Calculated properties

Calculations on BaLaBi (space group I4/mmm) with r²SCAN yield a DOS near E_F (about ±0.4 eV) of 1.074 states/eV per atom.
With r²SCAN, we obtain for PtPd4Bi (010) (space group C2/m, No. 12) (8.5 Å thin film) a DOS near E_F (about ±0.2 eV) of 0.838 states/eV per atom.